Simulation summary

| formula | symmetry | case | theory | upper cut-off frequency enclosing 50% of the integrated spectral thermal conductivity κ(ω) [cm-1] | upper cut-off frequency enclosing 90% of the integrated spectral thermal conductivity κ(ω) [cm-1] |
|---|---|---|---|---|---|
| HfTi2Ni3PdAs4 | Pm | evaluated at temperature T = 600 K | r²SCAN | 46 | 93 |
| LaScTe3 (lanthanum scandium telluride) | Pnma | evaluated at temperature T = 300 K | r²SCAN+rVV10 | 33 | 121 |
| FeAs2 | Pnnm | at 300 K | r²SCAN | 127 | 228 |
| Li2TaNbO6 (lithium tantalum niobium oxide) | R3 | evaluated at temperature T = 300 K | r²SCAN | 75 | 186 |
| Hf2Te (hafnium telluride) | C2/m | evaluated at temperature T = 300 K | r²SCAN | 36 | 101 |
| tantalum oxynitride (TaON) | I4_1md | evaluated at temperature T = 600 K | r²SCAN | 62 | 243 |
| AgNbS3 (silver niobium sulfide) | Cmcm | evaluated at temperature T = 300 K | r²SCAN | 125 | 239 |
| monoclinic perovskite bismuth manganite | C2/c | evaluated at temperature T = 600 K | r²SCAN+U | 45 | 277 |